First-principles data

compound & case & functional & remark & result \\
\hline
the gas-phase ligand exchange Ga(CH3)3 + SiCl(CH3)3 → Ga(CH3)2Cl + Si(CH3)4 & - & CCSD(T)//ωB97X-D3(BJ) & not checked against measurements & reaction enthalpy at 298 K -36.1 kJ/mol \\
gas-phase ligand exchange Ru(CH3)Cp(CO)2 + AlCl3 → Ru(CH3)Cl(CO)2 + AlCpCl2 & - & r2SCAN-D4//ωB97X-D3(BJ) & not checked against measurements & reaction enthalpy at 298 K 151.3 kJ/mol \\
gas-phase abstraction step Al(CH3CH(CH3)O)(CH3)2 + CF3 → Al(CH3C(CH3)O)(CH3)2 + CHF3 & - & r2SCAN-D4//ωB97X-D3(BJ) & - & reaction enthalpy at 298 K -57.6 kJ/mol \\
gas-phase proton-transfer reaction TaI5 + H2O2 → Ta(OOH)I4 + HI & - & PBE0-D3(BJ)//ωB97X-D3(BJ) & the same calculation in ωB97M-V missed its lab check on transition metals' reaction enthalpies & reaction enthalpy at 298 K -23.1 kJ/mol \\
gas-phase proton-transfer reaction SiHCl(CH3)2 + HCl → SiHCl2CH3 + CH4 & - & PBE0-D3(BJ)//ωB97X-D3(BJ) & - & reaction enthalpy at 298 K -93.3 kJ/mol \\
the gas-phase ligand exchange Pt(CH3)3Cp + Zn(C2H5)2 → Pt(C2H5)(CH3)2Cp + Zn(C2H5)(CH3) & - & ωB97M-V//ωB97X-D3(BJ) & not checked against measurements & reaction enthalpy at 298 K -22.8 kJ/mol; Gibbs energy of reaction at 100 °C and 1 bar -18.4 kJ/mol; Gibbs energy of reaction at 200 °C and 1 bar -17.8 kJ/mol; Gibbs energy of reaction at 300 °C and 1 bar -17.3 kJ/mol; Gibbs energy of reaction at 400 °C and 1 bar -16.8 kJ/mol \\
gas-phase ligand-exchange reaction RhCl3 + SiH2I2 → RhCl2I + SiH2ClI & - & PBE0-D3(BJ)//ωB97X-D3(BJ) & not checked against measurements; a ground state's spin is unsure & reaction enthalpy at 298 K -82.0 kJ/mol \\
the gas-phase protolysis Sn(OH)3Cl + H2O → Sn(OH)4 + HCl & - & PW6B95-D3(BJ)//ωB97X-D3(BJ) & - & reaction enthalpy at 298 K 59.0 kJ/mol \\
gas-phase ligand exchange Pt(CH3)2(cod) + SiH3N(CH3)2 → Pt(N(CH3)2)(CH3)(cod) + SiH3CH3 & cod: 1,5-cyclooctadiene & r2SCAN-D4//ωB97X-D3(BJ) & not checked against measurements & reaction enthalpy at 298 K 40.2 kJ/mol \\
gas-phase protolysis Ni(dmap)2 + N2H4 → Ni(NH2NH)(dmap) + Hdmap & Hdmap: 1-dimethylamino-2-propanol, dmap: 1-dimethylamino-2-propoxide & r2SCAN-D4//ωB97X-D3(BJ) (ωB97X-V for some structures) & the same calculation in ωB97M-V missed its lab check on transition metals' reaction enthalpies & reaction enthalpy at 298 K 71.3 kJ/mol \\
gas-phase proton-transfer reaction MoO(CH3O)3Cl + CH3OH → MoO(CH3O)4 + HCl & - & PBE0-D3(BJ)//ωB97X-D3(BJ) & the same calculation in ωB97M-V missed its lab check on transition metals' reaction enthalpies & reaction enthalpy at 298 K 30.5 kJ/mol \\
gas-phase ligand-exchange reaction Ti(CH3)Br3 + Al(CH3)3 → Ti(CH3)2Br2 + Al(CH3)2Br & - & PBE0-D3(BJ)//ωB97X-D3(BJ) & not checked against measurements & reaction enthalpy at 298 K 4.8 kJ/mol \\
gas-phase proton-transfer reaction B(CH3)(OCH3)2 + CH3OH → B(OCH3)3 + CH4 & - & r2SCAN-D4//ωB97X-D3(BJ) & - & reaction enthalpy at 298 K -126.9 kJ/mol \\
gas-phase protolysis Ti(CH3)2Cp2 + HCl → Ti(CH3)Cp2Cl + CH4 & - & ωB97M-V//ωB97X-D3(BJ) & this method missed its lab check on transition metals' reaction enthalpies & reaction enthalpy at 298 K -183.2 kJ/mol; Gibbs energy of reaction at 100 °C and 1 bar -182.1 kJ/mol; Gibbs energy of reaction at 200 °C and 1 bar -181.4 kJ/mol; Gibbs energy of reaction at 300 °C and 1 bar -180.4 kJ/mol; Gibbs energy of reaction at 400 °C and 1 bar -179.2 kJ/mol \\
gas-phase ligand exchange Co(tmeda)Cl2 + SiH3N(CH3)2 → Co(N(CH3)2)(tmeda)Cl + SiH3Cl & tmeda: tetramethylethylenediamine & ωB97M-V//ωB97X-D3(BJ) & not checked against measurements & reaction enthalpy at 298 K 94.0 kJ/mol; Gibbs energy of reaction at 100 °C and 1 bar 99.6 kJ/mol; Gibbs energy of reaction at 200 °C and 1 bar 101.4 kJ/mol; Gibbs energy of reaction at 300 °C and 1 bar 103.3 kJ/mol; Gibbs energy of reaction at 400 °C and 1 bar 105.1 kJ/mol \\
the gas-phase ligand exchange BH2Br + SiH4 → BH3 + SiH3Br & - & ωB97M-V//ωB97X-D3(BJ) & not checked against measurements & reaction enthalpy at 298 K 4.4 kJ/mol; Gibbs energy of reaction at 100 °C and 1 bar 4.3 kJ/mol; Gibbs energy of reaction at 200 °C and 1 bar 4.2 kJ/mol; Gibbs energy of reaction at 300 °C and 1 bar 4.0 kJ/mol; Gibbs energy of reaction at 400 °C and 1 bar 3.8 kJ/mol \\
gas-phase proton-transfer reaction Hf(CH3O)4 + HBr → Hf(CH3O)3Br + CH3OH & - & PW6B95-D3(BJ)//ωB97X-D3(BJ) & the same calculation in ωB97M-V missed its lab check on transition metals' reaction enthalpies & reaction enthalpy at 298 K -38.9 kJ/mol \\
gas-phase protolysis WH(CH3O)Cp2 + CH3OH → W(CH3O)2Cp2 + H2 & - & ωB97M-V//ωB97X-D3(BJ) & this method missed its lab check on transition metals' reaction enthalpies & reaction enthalpy at 298 K 4.2 kJ/mol; Gibbs energy of reaction at 100 °C and 1 bar 25.3 kJ/mol; Gibbs energy of reaction at 200 °C and 1 bar 30.6 kJ/mol; Gibbs energy of reaction at 300 °C and 1 bar 35.5 kJ/mol; Gibbs energy of reaction at 400 °C and 1 bar 40.1 kJ/mol \\
gas-phase protolysis Co(acac)2 + CH3CH(CH3)OH → Co(CH3CH(CH3)O)(acac) + Hacac & Hacac: acetylacetone (enol), acac: acetylacetonate & PW6B95-D3(BJ)//ωB97X-D3(BJ) & the same calculation in ωB97M-V missed its lab check on transition metals' reaction enthalpies & reaction enthalpy at 298 K 117.2 kJ/mol \\
gas-phase protolytic ligand exchange between TaBr5 and HN(CH3)2 forming Ta(N(CH3)2)Br4 and HBr & - & PBE0-D3(BJ)//ωB97X-D3(BJ) & the same calculation in ωB97M-V missed its lab check on transition metals' reaction enthalpies & reaction enthalpy at 298 K 2.6 kJ/mol \\
gas-phase ligand-exchange reaction IrH3F3 + BH3 → IrH4F2 + BH2F & - & PBE0-D3(BJ)//ωB97X-D3(BJ) & not checked against measurements; a species has a lower, rearranged form; strong spin-orbit coupling is left out; a species is a high-lying quartet, not what would really form & reaction enthalpy at 298 K -158.9 kJ/mol \\
gas-phase proton-transfer reaction SiHI2N(CH3)2 + HI → SiI3N(CH3)2 + H2 & - & PW6B95-D3(BJ)//ωB97X-D3(BJ) & - & reaction enthalpy at 298 K -65.7 kJ/mol \\
the gas-phase protolysis NbH3Cp2 + HCl → NbH3CpCl + CpH & - & PBE0-D3(BJ)//ωB97X-D3(BJ) & the same calculation in ωB97M-V missed its lab check on transition metals' reaction enthalpies & reaction enthalpy at 298 K 84.2 kJ/mol \\
gas-phase oxidative addition of HI to Co(CH2CHCH2)(CO)2 to form CoH(CH2CHCH2)I(CO)2 & - & PBE0-D3(BJ)//ωB97X-D3(BJ) & the same calculation in ωB97M-V missed its lab check on transition metals' reaction enthalpies; a species has a lower, rearranged form; the path may end in a higher isomer of the product & reaction enthalpy at 298 K -67.4 kJ/mol \\
gas-phase proton-transfer reaction Ta(OH)3I2 + H2O → Ta(OH)4I + HI & - & r2SCAN-D4//ωB97X-D3(BJ) & the same calculation in ωB97M-V missed its lab check on transition metals' reaction enthalpies & reaction enthalpy at 298 K -7.6 kJ/mol \\
gas-phase ligand-exchange reaction SiF4 + AlI3 → SiF3I + AlFI2 & - & CCSD(T)//ωB97X-D3(BJ) & not checked against measurements & reaction enthalpy at 298 K 53.0 kJ/mol \\
the gas-phase oxidative addition Ru(PhEt) + HF → RuH(PhEt)F & PhEt: ethylbenzene & PBE0-D3(BJ)//ωB97X-D3(BJ) (ωB97X-V for some structures) & the same calculation in ωB97M-V missed its lab check on transition metals' reaction enthalpies & reaction enthalpy at 298 K -160.2 kJ/mol \\
abstraction reaction GaF3 + GeH3 → GaF2 + GeH3F in the gas phase & - & CCSD(T)//ωB97X-D3(BJ) & - & reaction enthalpy at 298 K -8.8 kJ/mol \\
gas-phase proton-transfer reaction Hf(CH3O)I3 + CH3OH → Hf(CH3O)2I2 + HI & - & CCSD(T)//ωB97X-D3(BJ) & the same calculation in ωB97M-V missed its lab check on transition metals' reaction enthalpies & reaction enthalpy at 298 K -7.7 kJ/mol \\
gas-phase proton-transfer reaction MoO(NH2)3Cl + NH3 → MoO(NH2)4 + HCl & - & r2SCAN-D4//ωB97X-D3(BJ) & the same calculation in ωB97M-V missed its lab check on transition metals' reaction enthalpies & reaction enthalpy at 298 K 97.4 kJ/mol \\
gas-phase proton-transfer reaction W(OH)Br4 + H2O → W(OH)2Br3 + HBr & - & r2SCAN-D4//ωB97X-D3(BJ) & the same calculation in ωB97M-V missed its lab check on transition metals' reaction enthalpies; strong spin-orbit coupling is left out & reaction enthalpy at 298 K -9.2 kJ/mol \\
gas-phase oxidative addition Ru(PhEt) + SiHCl3 → RuH(SiCl3)(PhEt) & PhEt: ethylbenzene & ωB97M-V//ωB97X-D3(BJ) (ωB97X-V for some structures) & this method missed its lab check on transition metals' reaction enthalpies; an atom bridges the metal and another atom in the product & reaction enthalpy at 298 K -253.5 kJ/mol; Gibbs energy of reaction at 100 °C and 1 bar -181.3 kJ/mol; Gibbs energy of reaction at 200 °C and 1 bar -161.1 kJ/mol; Gibbs energy of reaction at 300 °C and 1 bar -141.0 kJ/mol; Gibbs energy of reaction at 400 °C and 1 bar -120.9 kJ/mol \\